First-principles data

AuPd4 in Immm, orthorhombic was studied in r2SCAN meta-GGA, where its E_form equals 0.0 eV atom⁻¹.